- Si(100)-(2×1):F with one F per dimer atom, etch step (*Si)2SiF2 + HCl(g) → (*Si)SiClF2 + *SiH (HCl breaking the Si-Si back bond; once the site has reacted with 1 F2), 1.18 nm² surface cell: r²SCAN+rVV10 (remark: its k-points omit Γ, so the gap may be too wide) highest occupied level of the slab (before the step, relative to vacuum) -6.76 eV, lowest unoccupied level of the slab (before the step, relative to vacuum) -5.31 eV
- amorphous In-Ga-Zn-O (In:Ga:Zn = 5:1:3), O atom (bonded to 3 In and 1 Zn; 3.44 Å from the defect) at an O vacancy (charge +2; the missing O was bonded to 1 Ga and 2 Zn; nearest metals Zn at 2.4 Å, Zn at 2.5 Å, Ga at 2.7 Å, In at 2.9 Å and Ga at 3.4 Å): LAK on r²SCAN geometries (remark: such values missed their lab check; a learned potential made the glass) quadrupole coupling C_Q of ¹⁷O 2.37 MHz
- HCl adsorbate on a tetragonal MoSi2(112) slab with Si termination and a pre-existing Cl adlayer of 8.1 atoms nm⁻², surface cell area 1.24 nm²: RPBE//rev-vdW-DF2 (remark: the same calculation in rev-vdW-DF2 missed its lab check on clean surfaces; the surface itself rearranges; the layer rearranges into a lower form than its reference; may include a further rebuilding of the surface) adsorption energy (negative if bound) 0.09 eV, change in adsorption energy from the clean surface (positive if weaker) 0.08 eV
- gaseous NiHBr: r²SCAN-D4//PBE0-D3(BJ) (remark: the program warned about an electronic state) energy of the broken-symmetry singlet relative to the triplet 45.2 kJ/mol